Computed values

- Cd5ZnO6(010) slab [C2/m], 14.7 Å thin film: hybrid DFT (HSE06) IP 5.19 eV
- LaPdBi2 [C2/m], neutral native lanthanum interstitial, relative to the pure elements, supercell of 32 atoms: BEEF-vdW (remark: doubtful: it includes the strain energy of another functional's geometry) formation energy 1.27 eV
- TiNiZnIn(110) slab [F-43m], 8.7 Å thin film: PET-OMat-S (machine-learned potential) E_surf 1.05 J/m2
- IrNiCu2(110) slab [P4mm], 7.4 Å thin film: DFT (r2SCAN) E_vac − EF 4.95 eV
- TiMo3W2PtAl [Pm]: EAM (force field) Voigt–Reuss–Hill shear modulus 96.47 GPa, VRH-averaged elastic modulus E 255.5 GPa, max. Γ phonon freq. (computed cell) 390.3 1/cm, alloy formation enthalpy from the Pmm2 parent compounds TiMo5PtAl and TiW5PtAl 2.712 meV per atom, Poisson's ratio from the Hill-averaged bulk and shear moduli 0.324, isotropic aggregate VP 5.653 km/s
- In2Al2P3As [P3m1], (11-20) surface, 10.1 Å film: sX-LDA IP 5.82 eV
- BeHgZnTe3(010) slab [Imm2], 8.5 Å thin film: TPSS theoretical Eg^dir 1.362 eV
- Ta7Ir6(10-11) slab [R-3m], 13.4 Å thin film: DFT (r2SCAN) E_surf 2.96 J/m2
- ordered Al2In0.5Ga0.5NAs2 [Cm]: DFT (r2SCAN) density 4.490 g/cm^3, mean NN distance 2.168 Å, cell parameter a 19.68 Å, length of lattice vector b 3.740 Å, unit-cell parameter c 6.594 Å, angle β between the conventional lattice vectors a and c 109.1 deg
- TiNb(110) slab [P4/mmm], 14.5 Å thin film: HSE12 density of states N(E) averaged over approximately EF ± 0.2 eV 0.955 states/eV per atom
- SrB2C2(100) slab [P4/mbm], 13.5 Å thin film: DFT (r2SCAN) conduction band minimum below the vacuum level 3.98 eV
- Ir3RhAl6 [P3m1], neutral antisite rhodium on the aluminum sublattice (site 5 of 6), supercell of 30 atoms: DFT (r2SCAN) density of states N(E) averaged over approximately EF ± 0.4 eV 0.462 states/eV per atom